Calculated properties

Within r2SCAN+rVV10, orthorhombic CaLaCuSe3 (Cmcm) is found to have a ratio of bulk modulus to shear modulus of 2.24, a longitudinal sound velocity of 3.89 km s⁻¹, a transverse sound velocity of 2.06 km s⁻¹, an average sound speed v_avg of 2.30 km s⁻¹, a ΘD of 235 K and a minimum lattice contribution to the thermal conductivity of 0.52 W m⁻¹ K⁻¹. tetragonal LaIr4Zn8 (I4/mmm) was studied in DFT (r2SCAN), where its computed energy gap including spin-orbit interaction equals 0.00 eV. Within DFT (r2SCAN), monoclinic PdAg2Zn4 (P2/m) is found to have a DOS at the Fermi level of 0.30 per eV per atom. Within DFT (r2SCAN), CaMg2Au2Ga2 (R-3m) is found to have a modulus of rigidity of 35.5 GPa, an E-modulus of 90.0 GPa, a negative ratio of transverse to axial strain of 0.27, a crystal density of 7.18 g/cm³, a bulk modulus B of 58.5 GPa and a universal anisotropy index A^U of 0.79. hexagonal Zr5Pb3S (P63/mcm) was studied in DFT (r2SCAN), where its shortest Zr–S bond length equals 2.63 Å, its shortest Zr–Pb bond length equals 3.02 Å and its closest Zr–Zr contact distance equals 3.03 Å. Within r2SCAN+rVV10, orthorhombic Sr4SnSbO (Cmcm) is found to have an EFG Vzz (O) of 3.69 ×10²¹ V/m², an EFG asymmetry parameter η at the O site of 0.02, a modulus of the oxygen nuclear quadrupole coupling e²Qq/h of 2.29 MHz and a highest pure quadrupole resonance frequency of oxygen of 0.686 MHz. Within r2SCAN+U, KTl4Np3O12 (I4/mmm) is found to have a shortest Np–O bond length of 1.84 Å, a shortest K–O bond length of 2.54 Å and a shortest Tl–O bond length of 3.10 Å. Within r2SCAN+rVV10, orthorhombic AgMgIn2Te4 (Fmm2) is found to have a shortest Mg–Te bond length of 2.78 Å, a shortest Ag–Te bond length of 2.80 Å and a shortest In–Te bond length of 2.85 Å. Within r2SCAN+rVV10 shifted to the HSE06 gap, monoclinic K3IrCl7 (Cm) is found to have a 589 nm refractive index along an indicatrix axis inclined at 27° to a of 1.68, a real part of the refractive index for E ∥ b at 589 nm of 1.68 and a refractive index (589 nm, 43° from c) of 2.81. monoclinic Na2CdPuSe4 (P2/m) was studied in r2SCAN+rVV10, where its effective mass of holes at an angle of 9° to [101] equals 0.57 mₑ, its effective mass of holes at an angle of 6° to [10−1] equals 1.7 mₑ and its hole effective mass along b equals 2.2 mₑ. Within DFT (r2SCAN), monoclinic HoCuW2O8 (P2/c) is found to have a mean atoms-in-molecules (AIM) charge on Ho of 2.29 e, a mean atoms-in-molecules (AIM) charge on Cu of 0.95 e, a mean atoms-in-molecules (AIM) charge on W of 3.05 e and a mean atoms-in-molecules (AIM) charge on O of -1.17 e. monoclinic CsTiP2O7 (P21/c) was studied in r2SCAN+U, where its elastic tensor component C46 equals -1.0 GPa. monoclinic Fr4Be3O5 (C2/c) was studied in DFT (r2SCAN), where its number of electrons in occupied 2p states per O atom equals 5.2 and its DOS-weighted average of E − E_VBM over occupied O 2p states equals -1.43 eV. Within hybrid DFT (HSE06), tetragonal CaLaH5 (I41md) is found to have a computed E_gap of 1.65 eV. rhombohedral Li6BiSb (R-3m) was studied in DFT (r2SCAN), where its electron effective mass mn* (density of states) equals 0.77 mₑ, its conduction band effective density of states Nc at 300 K equals 1.7e+19 per cm³, its CB1–CB2 separation equals 1.50 eV, its mh equals 0.34 mₑ, its hole density-of-states effective mass equals 2.0 mₑ and its hole effective density of states (Nv) at 300 K equals 7.1e+19 per cm³. Sr3Ca2Al5Sn (P-6m2) was studied in DFT (r2SCAN), where its maximum ρλ over the transport axes equals 33.5 ×10⁻¹⁶ Ω m².